DFT results

| crystal | space group | system | theory | remark | result |
|---|---|---|---|---|---|
| ZnSnO2 | P4mm | - | HSE06@PBE | - | calculated VBM–CBM gap 2.18 eV |
| TaSiC2 | No. 156 | -3% [11-20] uniaxial strain | PET-OMat-S (machine-learned potential) | - | total energy per atom referenced to zero strain 10.84 meV per atom; σ_uniaxial (tensile > 0) -9.573 GPa |
| ordered PbS0.25Se0.375Te0.375 | No. 25 | -1% [001] uniaxial strain | HSE06@PBE | - | calculated direct band gap 0.780 eV |
| ordered NaTa0.5Nb0.5O3 | No. 123 | at p = 12 GPa | DFT-r2SCAN | doubtful | minimum nearest-neighbour distance for Nb 1.937 Å |
| CsPd2F5 | No. 74 | - | DFT-PBE | - | calculated VBM–CBM gap 0.00 eV |
| CdCl2-type NiCl2 | R-3m | -3% biaxial strain in the (0001) plane, other dimensions held | vdW-DF-C09 | doubtful | electron effective mass m* 1.29 m_0 |
| ordered Ga2S1.5Te1.5 | No. 12 | - | DFT-r2SCAN | - | DOS within ~0.2 eV of EF 0.217 states/eV per atom |
| cadmium dibromide | - | two-dimensional structure | DFT-PBEsol | - | lowest zone-centre optic mode frequency (negative when imaginary) 75.47 cm-1 |
| Ca3P2As4I4 | No. 156 | - | PET-OMAD-S (machine-learned potential) | doubtful: it relaxed to a cell whose proportions differ from the given one's by over 8% | lowest zone-centre optic mode frequency (negative when imaginary) -77.87 cm-1 |
| IrCu7 | No. 123 | +0.75% [110] uniaxial strain | DFT-PBEsol | - | DOS within ~0.2 eV of EF 0.475 states/eV per atom; total energy per atom referenced to zero strain 0.343 meV per atom; σ_uniaxial (tensile > 0) 1.156 GPa |
| IrRu | No. 123 | same cell size and shape as IrMn | DFT-PBEsol | - | DOS within ~0.4 eV of EF 0.825 states/eV per atom |
| Ga3Al2Sb5 | Imm2 | - | DFT-r2SCAN | - | ΔEf -0.24 eV per atom |
| ordered Sc0.5Al0.5N | No. 156 | at p = 5 GPa | DFT-PBEsol | - | Voigt–Reuss–Hill shear modulus 55.46 GPa; VRH Young's modulus 150.3 GPa; second-order elastic constant C11 290.5 GPa; second-order elastic constant C12 152.8 GPa; second-order elastic constant C13 157.3 GPa |
| titanium(III) phosphide | No. 225 | - | DFT-PBEsol | - | bulk modulus K 148 GPa |
| AgAl5S8 | No. 216 | at p = 12 GPa | DFT-PBE | - | electron effective mass m* 0.28 m_0 |
| bismuth(III) chloride | No. 221 | biaxially strained by +2% in the (001) plane | DFT-PBEsol | doubtful; without LO-TO splitting | top zone-centre optical mode 83 cm-1 |